lanthanum diarsenide in P2₁/c, no. 14, (1 1 1) face by PBEsol → surface formation energy 0.72 J m-2
Ti₄Os₅Ge in P2₁/m, no. 11, (1 1 -1) face by r²SCAN → surface formation energy 3.14 J m-2